| crystal | case | theory | result |
|---|---|---|---|
| hydroxylated (010) surface of β-Ga2O3 with terminal and bridging OH densities of 5.8 and 5.8 nm⁻², respectively | reaction OH* + AcOH → OAc* + H2O (surface group's replacement), 1.37 nm² supercell | r²SCAN+rVV10 | H-O distance at the transition state (a bond that the reaction forms) 1.20 Å; Ga-O distance at the transition state (a bond that the reaction forms) 2.04 Å; O-H distance at the transition state (a bond that the reaction breaks) 1.21 Å; Ga-O distance at the transition state (a bond that the reaction breaks) 1.98 Å; lower bound on the transition state's imaginary frequency 110 cm-1 |
| hydroxylated α-Al2O3(0001), with 15.3 bridging OH per nm² | reaction O-H* + O-Y(OH)2* → (O)2Y(OH)* + H2O (condensation; following O-H* + YCp3 → O-Y(C5H5)2* + CpH and then O-Y(C5H5)2* + H2O → O-Y(C5H5)(OH)* + CpH and then O-Y(C5H5)(OH)* + H2O → O-Y(OH)2* + CpH; the grafted Y is bonded to one O and two OH of the surface), 1.37 nm² cell | r²SCAN+rVV10 | H-O distance at the transition state (a bond that the reaction forms) 1.13 Å; O-H distance at the transition state (a bond that the reaction breaks) 1.34 Å; Y-O distance at the transition state (a bond that the reaction breaks) 2.33 Å; lower bound on the transition state's imaginary frequency 322 cm-1 |
| α-cristobalite SiO2(101) with 4.9 single silanols per nm² | reaction O-Cu(acac)* + HCOOH → O-Cu(O2CH)* + Hacac (co-reactant's ligand exchange; following O-H* + Cu(acac)2 → O-Cu(acac)* + Hacac; the grafted Cu is bonded to one O of the surface), 1.63 nm² cell | r²SCAN+rVV10 | H-O distance at the transition state (a bond that the reaction forms) 1.15 Å; Cu-O distance at the transition state (a bond that the reaction forms) 2.02 Å; O-H distance at the transition state (a bond that the reaction breaks) 1.29 Å; Cu-O distance at the transition state (a bond that the reaction breaks, shorter of two) 1.95 Å; Cu-O distance at the transition state (a bond that the reaction breaks, longer of two) 1.99 Å; lower bound on the transition state's imaginary frequency 840 cm-1 |
| clean m-HfO2(-111) | reaction H2O → OH* + H* (dissociative adsorption), cell area 1.31 nm² | r²SCAN+rVV10 | H-O distance at the transition state (a bond that the reaction forms) 1.26 Å; O-Hf distance at the transition state (a bond that the reaction forms) 2.18 Å; H-O distance at the transition state (a bond that the reaction breaks) 1.21 Å; lower bound on the transition state's imaginary frequency 691 cm-1 |